Calculated properties

According to r²SCAN, Zr_Ti in tetragonal TiW7 in P-4m2 (substituted fraction x = 1/4) has an energy of substitution of 0.8 eV.

At the GGA-PBEsol level, the (10-11) surface of Y3Se2 in R-3c (11.3 Å film) shows a calculated energy band gap of 0.0 eV.

According to HSE, an atomically thin sheet of Ti2ZrMoTe8 has a maximum site-projected spin moment of 2.159 μB.

At the r²SCAN level, Al substituting for Sn in SrLa2SnO6 in P21/c (1 in 4) shows an a of 9.170 Å, a unit cell dimension b of 5.616 Å, a length of lattice vector c of 5.969 Å, an average of the 6 shortest interatomic distances from the doping site of 2.017 Å and a volumetric strain based on volume per atom of -1.933 %.

At the r²SCAN level, the rhombohedral MgVN2 (10-10) surface in R-3m (6.7 Å slab) shows a net spin moment of 0.2 μB/atom.

At the SG4 level, the (110) surface of Sr4Mg3Zn2 in C2/m (17.0 Å film) shows a work function of 2.5 eV.

According to GGA-PBEsol, the (101) surface of Sc5ZrIn4 in P4/mmm (9.7 Å film) has a surface energy of 1.5 J/m^2.

According to SevenNet-0 (machine-learned potential), tetragonal Ba2SrMg in P4/mmm (remark: without LO-TO splitting) has a top zone-centre optical mode of 139 cm^-1.

According to GGA-PBEsol, cubic LiMn3Pt4Sn4 in P-43m has an incompressibility of 112 GPa.

At the r²SCAN+rVV10 level, the hexagonal Ti2CoGa3 (10-10) surface in P63/mmc (8.7 Å slab) shows a work function of 4.1 eV.

At the GGA-PBEsol level, a (10-10) slab of Y3Ni2CuAl3 (~12 Å thick, indexed on the ordered crystal's axes, outermost Y replaced by Sc) shows a near-Fermi-level density of states (DOS, window half-width ≈ 0.2 eV) of 0.807 states/eV per atom.

According to TM, triclinic KAgReBr3Cl3 in P1 (remark: doubtful: it includes the strain energy of another functional's geometry) has a ΔHf of -0.8 eV per atom.